Computed values

Cu2O [Pn-3m] by DFT-r2SCAN => average electron effective mass 0.92 m_e [measured: electron mass 1 m_e]
ordered Pt2Ge0.25Si0.75 [P2/m], +1% (001) biaxial strain, out-of-plane dimension fixed by DFT-PBE => DOS within ~0.4 eV of EF 0.286 states/eV per atom, E_strained − E_unstrained 4.419 meV/atom, half-trace of the in-plane stress tensor (compression negative) 4.286 GPa
Sn6Mn6Sc [P6/mmm] by DFT-PBE => magnetization M 0.98 Bohr magnetons per atom
Ag2CdGeSe4 [I-42m] by DFT-r2SCAN (remark: without LO-TO splitting) => ω_max(Γ) 267 cm-1
W3Nb2Ta [P1] by DFT-r2SCAN => volume per atom 16.8 A^3/atom
PdPtNi2 [C2/m], -3% (001) biaxial strain by DFT-PBE => magnetization M 0.51 Bohr magnetons per atom
YAlO3 [Imma], +1.5% uniaxial strain along [001], other dimensions held by DFT-PBEsol => harmonic average of the effective mass of holes over crystal directions 0.964 m_e, E_strained − E_unstrained 2.841 meV/atom, uniaxial stress (tension positive) 6.420 GPa
ordered InAs0.25P0.75 [P1], ordered Cm structure with 42% unlike-atom pairs by PET-OMAD-S (machine-learned potential) => volume per atom 26.1 A^3/atom